| Compound | Space group | System | Theory | Result |
|---|---|---|---|---|
| Fe5S4 | I4/m | - | vdW-DF-cx | density of states within about 0.2 eV of the Fermi level 1.095 states/eV per atom; spin polarisation near the Fermi level -32.07 %; largest spin moment on one atom 2.648 μB |
| AgSc₂Au | Fm3̄m | on the lattice of MgSc2Au | r²SCAN | density of states within about 0.2 eV of the Fermi level 0.693 states/eV per atom; mean Fermi velocity 4.725 10⁵ m/s; Drude plasma energy (mean over directions) 4.680 eV; resistivity times mean free path, ρλ (mean over directions) 11.81 10⁻¹⁶ Ω m² |
| SrAg2Si2 | I4/mmm | - | PBEsol+D3 | density of states within about 0.2 eV of the Fermi level 0.298 states/eV per atom |
| Pt3AuZn4 | P4/mmm | - | WC | density of states within about 0.2 eV of the Fermi level 0.247 states/eV per atom |